Calculated properties

compound & symmetry & functional & remark & E$_f$ [eV per atom] & measured \\
\hline
LaPd$_2$GeSb & P4/nmm & GGA-PBEsol & - & -0.94 & - \\
CuAg3Cd2Ge2Te8 & C2 & GGA-PBEsol & - & -0.11 & - \\
Ti$_4$CdCu & Pmmn & r²SCAN & - & -0.06 & - \\
NbTe$_4$ (niobium tetratelluride) & P4/mcc & GGA-PBEsol & - & -0.35 & - \\
SiO2 & Ibam & r²SCAN & - & -3.05 & SiO2 (phase not stated): formation enthalpy -910.9 kJ/mol (298 K) \\
Ti$_2$TaNi$_2$Al$_5$ & P4/mbm & r²SCAN & - & -0.46 & - \\
Mg$_3$ZnTe$_4$ & Cm & GGA-PBEsol & - & -0.70 & - \\
NaBGeO4 & I-4 & GGA-PBEsol & - & -2.08 & - \\
MgZr$_3$Ir$_2$NiGa$_2$ & Amm2 & TM & doubtful: it includes the strain energy of another functional's geometry & -0.69 & - \\
HgGeSb2 & I-42d & DFT-LDA & doubtful: it includes the strain energy of another functional's geometry & 0.09 & - \\
Sr$_2$MnO$_3$F & P4/nmm & r2SCAN+rVV10 & not the ground state; doubtful: it includes the strain energy of another functional's geometry & -3.08 & - \\
MgRuO$_4$ & P2/c & r²SCAN & - & -1.62 & - \\